Calculated properties

gaseous IrCl2⁻, triplet, anion of: iridium dichloride by ωB97X-D3(BJ) => Hirshfeld atomic charge of Ir -0.23 e, Hirshfeld (stockholder) charge of each Cl atom -0.39 e, net Hirshfeld spin population at the Ir site 1.76, Hirshfeld spin population on each Cl atom 0.12
gaseous IrH(CO)4⁺, doublet, cation of: tetracarbonylhydridoiridium by ωB97X-D3(BJ) => Hirshfeld atomic charge of Ir 0.20 e, Hirshfeld atomic charge of H 0.01 e, least positive net Hirshfeld charge on one coordinated CO 0.19 e, Hirshfeld charge of the most positive CO ligand 0.20 e, net Hirshfeld spin population at the Ir site 0.68, net Hirshfeld spin population at the H site 0.01
gaseous IrF(CO)2⁺, doublet, cation of: dicarbonylfluoroiridium by ωB97X-D3(BJ) => Hirshfeld atomic charge of Ir 0.68 e, Hirshfeld atomic charge of F -0.20 e, least positive net Hirshfeld charge on one coordinated CO 0.23 e, Hirshfeld charge of the most positive CO ligand 0.28 e, net Hirshfeld spin population at the Ir site 0.96, net Hirshfeld spin population at the F site 0.02
gaseous Ir(CO)(NO)⁻, doublet, anion of: carbonyl(nitrosyl)iridium by ωB97X-D3(BJ) => Hirshfeld atomic charge of Ir -0.30 e, q_Hirshfeld(CO) -0.33 e, Hirshfeld charge on the nitrosyl ligand -0.37 e, net Hirshfeld spin population at the Ir site -0.13, Hirshfeld spin population of the CO ligand 0.18, Hirshfeld spin population on the nitrosyl ligand 0.95
gaseous IrI(CO)2⁺, doublet, cation of: dicarbonyliodoiridium by ωB97X-D3(BJ) => Hirshfeld atomic charge of Ir 0.33 e, Hirshfeld atomic charge of I 0.25 e, least positive net Hirshfeld charge on one coordinated CO 0.20 e, Hirshfeld charge of the most positive CO ligand 0.22 e, net Hirshfeld spin population at the Ir site 0.54, net Hirshfeld spin population at the I site 0.42
gaseous Ir(OH), name: hydroxoiridium by ωB97X-D3(BJ) => Hirshfeld atomic charge of Ir 0.12 e, Hirshfeld partial charge of the OH fragment -0.12 e, net Hirshfeld spin population at the Ir site 1.84, Hirshfeld Nα − Nβ for the hydroxo ligand 0.16
gaseous Ir(CO)2⁺, singlet, cation of: dicarbonyliridium by ωB97X-D3(BJ) (remark: a ground state's spin is unsure; the ion may have a lower form) => Hirshfeld atomic charge of Ir 0.54 e, Hirshfeld partial charge on each coordinated CO 0.23 e
gaseous Ir(PH3), name: (phosphine)iridium by ωB97X-D3(BJ) => Hirshfeld atomic charge of Ir -0.16 e, net Hirshfeld charge of the phosphine fragment 0.16 e, net Hirshfeld spin population at the Ir site 1.01, phosphine ligand Hirshfeld spin population -0.01
gaseous IrCp(PH3), name: (cyclopentadienyl)(phosphine)iridium by ωB97X-D3(BJ) => Hirshfeld atomic charge of Ir -0.08 e, charge on the Cp moiety from Hirshfeld population analysis -0.04 e, net Hirshfeld charge of the phosphine fragment 0.12 e, net Hirshfeld spin population at the Ir site 1.48, integrated spin density on the cyclopentadienyl moiety (Hirshfeld partitioning) 0.37, phosphine ligand Hirshfeld spin population 0.15
gaseous Ir(Me-amd)(cod)⁻, doublet, anion of: (1,5-cyclooctadiene)(N,N'-dimethylacetamidinato)iridium by ωB97X-D3(BJ) (remark: more diffuse functions might bind the anion more; the ion is at best metastable) => Hirshfeld atomic charge of Ir 0.22 e, Hirshfeld charge on the N,N'-dimethylacetamidinato ligand -0.63 e, Hirshfeld charge on the 1,5-cyclooctadiene ligand -0.59 e, net Hirshfeld spin population at the Ir site 0.11, Hirshfeld spin population on the N,N'-dimethylacetamidinato ligand 0.69, Hirshfeld spin population on the 1,5-cyclooctadiene ligand 0.19
gaseous IrCl(PF3)2⁺, doublet, cation of: chlorobis(trifluorophosphine)iridium by ωB97X-D3(BJ) => Hirshfeld atomic charge of Ir 0.26 e, Hirshfeld atomic charge of Cl -0.03 e, least positive Hirshfeld charge on one trifluorophosphine ligand 0.36 e, most positive Hirshfeld charge on one trifluorophosphine ligand 0.42 e, net Hirshfeld spin population at the Ir site 0.78, net Hirshfeld spin population at the Cl site 0.17
gaseous IrOBr4⁻, triplet, anion of: tetrabromooxoiridium by ωB97X-D3(BJ) => Hirshfeld atomic charge of Ir 0.32 e, Hirshfeld atomic charge of O -0.19 e, Hirshfeld (stockholder) charge of each Br atom -0.28 e, net Hirshfeld spin population at the Ir site 0.93, net Hirshfeld spin population at the O site 0.86, Hirshfeld spin population on each Br atom 0.05
gaseous IrCp⁺, doublet, cation of: (cyclopentadienyl)iridium by ωB97X-D3(BJ) => Hirshfeld atomic charge of Ir 0.52 e, charge on the Cp moiety from Hirshfeld population analysis 0.48 e, net Hirshfeld spin population at the Ir site 0.74, integrated spin density on the cyclopentadienyl moiety (Hirshfeld partitioning) 0.26